Simulation summary

Task: estimate the WC result for LiScAlBiO6 (R3).
Answer: ΔEf -2.25 eV atom⁻¹

Task: estimate the DFT-LDA result for Y4Te3SeS3 (C2) (remark: doubtful: it includes the strain energy of another functional's geometry).
Answer: ΔEf -1.75 eV atom⁻¹

Task: estimate the SevenNet-l3i5 (machine-learned potential) result for Ni2PtIrSi2 (P4mm).
Answer: ΔEf -0.63 eV atom⁻¹

Q: What does GGA-PBEsol give for Li4CaP2 (R-3m)?
A: The ΔEf is -0.86 eV atom⁻¹.

Task: estimate the GGA-PBEsol result for Sc2NiPd (P4/mmm).
Answer: ΔEf -0.70 eV atom⁻¹

Task: estimate the r2SCAN+D3(BJ) result for MgK2GeO4 (I-4).
Answer: ΔEf -2.24 eV atom⁻¹

Q: What does MACE-MPA-0 (machine-learned potential) give for Au2CsCl2I (P2_1/m)?
A: The ΔEf is -0.77 eV atom⁻¹.

Q: What does HSE give for Pd4Mn4Ge (I4/mmm) (remark: not the ground state)?
A: The ΔEf is -0.47 eV atom⁻¹.

Task: estimate the HSE result for GaTiMg2 (P4/mmm).
Answer: ΔEf -0.13 eV atom⁻¹

Q: What does r2SCAN+rVV10 give for SnZnSeTe (Pmn21)?
A: The ΔEf is -0.38 eV atom⁻¹.

Q: What does WC give for Ag4H3F (I4/mmm) (remark: doubtful: it includes the strain energy of another functional's geometry)?
A: The ΔEf is 0.03 eV atom⁻¹.

Q: What does DFT-LDA give for CuSiS3 (C2/m) (remark: doubtful: it includes the strain energy of another functional's geometry)?
A: The ΔEf is -0.49 eV atom⁻¹.

Task: estimate the GGA-PBEsol result for Zn2GeTe4 (I-42m).
Answer: ΔEf -0.21 eV atom⁻¹

Q: What does N12 give for MoCaPb2O6 (C2/m)?
A: The ΔEf is -1.85 eV atom⁻¹.

Task: estimate the HSE result for Al7Cu (P4/mmm).
Answer: ΔEf -0.02 eV atom⁻¹

Task: estimate the DFT-LDA result for BaAs2 (P2_1/m) (remark: doubtful: it includes the strain energy of another functional's geometry).
Answer: ΔEf -0.80 eV atom⁻¹